DFT results

* Pd4InGa5 intermetallic (Cm), shear strain of +4.5% between the [010] and [100] directions: r2SCAN theoretical band gap 0.00 eV
* CoZn6Pd intermetallic (P4/mmm), under an applied pressure of 20 GPa: SCAN theoretical band gap 0.00 eV
* MgPbBi2 intermetallic (P4/mmm): MS-B86bl theoretical band gap 0.00 eV
* post-aragonite CaCO3 (Pmmn), under an applied pressure of 4 GPa: AM05 theoretical band gap 4.28 eV
* In2Ga5P6Sb (R3m), +0.75% biaxial strain in the (0001) plane: PBEsol theoretical band gap 0.00 eV
* GaSb2Se (R3m), shear strain of +1.8% between the [0001] and [11-20] directions: rev-vdW-DF2 theoretical band gap 0.00 eV
* copper aluminum telluride CuAlTe2 (Pmn21): evGW0@PBEsol theoretical band gap 0.72 eV; vs observed: CuAlTe2 (I-42d): band gap = 2.06 eV
* GaAl4N2P3 (R3m): B1WC theoretical band gap 0.51 eV
* calcium ruthenium copper silicide CaRuCuSi2 (I-4m2), -1% (001) biaxial strain: r2SCAN theoretical band gap 0.00 eV
* TiO2(B) (C2/m), -0.5% uniaxial deformation along [100]: HSE06 theoretical band gap 4.34 eV; vs observed: TiO2 (TiO2 (B), C2/m): band gap = 3.0 eV (n-type)
* Au2Cu3NiGa2 intermetallic (Amm2): HSE12+SOC theoretical band gap 0.00 eV
* magnesium nickel boride MgNi2B2 (I4/mmm): HSE06 theoretical band gap 0.00 eV
* cadmium lead selenide Cd3PbSe4 (Pm-3m), with the lattice vectors of Cd3PbS4: MS1 theoretical band gap 0.00 eV
* cadmium tin oxide Cd4SnO5 (I4): r2SCAN theoretical band gap 1.27 eV
* ZnSiN2 (P-6m2): rev-vdW-DF2 theoretical band gap 0.00 eV
* Zr2TiS4Se2 (Cm): B3LYP theoretical band gap 1.45 eV
* Pt2Ge3Se5 (R-3m), under an applied pressure of 3 GPa: v2-sregTM theoretical band gap 0.00 eV
* barium strontium zirconium oxide BaSrZr2O6 (Amm2), (100) plane strained biaxially by +2%, remaining dimensions unchanged: HSE06@PBE theoretical band gap 5.16 eV
* C3H5N9 (P-1), -3% biaxial strain in the (001) plane: HSEsol theoretical band gap 4.60 eV
* calcium tin telluride CaSn2Te3 (P-3m1), +2% (0001) biaxial strain: PBEsol theoretical band gap 0.46 eV
* Co4SiGe (Pmc21), with the lattice vectors of Ru4SiGe: HSEsol theoretical band gap 0.00 eV
* CrPd5Cu2 intermetallic (I4/mmm), with the lattice vectors of CrNi5Cu2: r2SCAN theoretical band gap 0.00 eV
* Ag3LaZr2 intermetallic (P4/mmm): HSE06 theoretical band gap 0.00 eV
* FeCuC5N6O (I4mm): HSE06 theoretical band gap 3.91 eV
* WPd6Ga (P4/mmm): LDA theoretical band gap 0.00 eV
* CuAlOSe (P4/nmm), under an applied pressure of 2 GPa: HSE03 theoretical band gap 0.00 eV
* palladium germanide Pd3Ge (P63/mmc): vdW-DF-cx theoretical band gap 0.00 eV
* magnesium cadmium telluride MgCd3Te4 (Amm2): r2SCAN+D4 theoretical band gap 1.51 eV
* silver cobalt sulfide AgCoS2 (P63/mmc): HSE06 theoretical band gap 1.25 eV
* Ta5WMo6 intermetallic (Immm): HSE06 theoretical band gap 0.00 eV
* C6Br3F3 (C2/c): HSE06+D3(BJ) theoretical band gap 4.07 eV
* titanium molybdenum tungsten oxide TiMoWO9 (P4mm): PBEsol theoretical band gap 0.00 eV